First-principles data

ZrN (zirconium(III) nitride) [Fm3̄m], stretched along [211], otherwise unconstrained | r²SCAN | minimum Zr–N distance at maximum stress among atoms that are neighbors in the unstrained crystal 2.28 Å | largest separation of initially neighbouring zirconium and nitrogen atoms at the highest stress reached 2.55 Å